With WC, we obtain for L12 VPd3 ((001)-plane biaxial strain: +1%) (remark: doubtful) a ⟨vF⟩ of 2.078 10⁵ m/s.
With r²SCAN, we obtain for Cu2GeSSe2 [Cmc21] (shear strain of +2.25% between the [100] and [010] directions) a calculated Eg of 0.30 eV.
Calculations on NaFe2Sb2 [I4/mmm] (+0.8% uniaxial strain parallel to [100]) with PBEsol yield a net magnetization of 0.82 Bohr magnetons per atom.
With HSE06, we obtain for SrC2 (strontium acetylide) [C2/m] an avg. NN distance at the Sr site (9 neighbors) of 2.907 Å.
Calculations on FeCoPdNi [P2/m] ((001)-plane biaxial strain: +1%) with CHGNet 0.3.0 (machine-learned potential) yield a volume per atom of 12.4 Å3/atom.
With rigid-ion Morse (force field), we obtain for SrMg2Ti2O7 [P1] (remark: doubtful) a ΔE relative to the Imm2 configuration of 69.98 meV/atom.
With r²SCAN, we obtain for NbW3C4 [Fmm2] a calculated Eg of 0.00 eV.
With PBEsol, we obtain for Ta6CrMo5 [Immm] a density of states N(E) averaged over approximately EF ± 0.4 eV of 0.792 states/eV per atom, a modulus of rigidity (Hill average) of 84.35 GPa, an isotropic Young's modulus in the Voigt–Reuss–Hill (VRH) scheme of 226.9 GPa, a ν (Hill average) of 0.345, a polycrystalline longitudinal sound velocity of 5.051 km s⁻¹ and a transverse sound velocity vt of the polycrystalline aggregate of 2.457 km s⁻¹.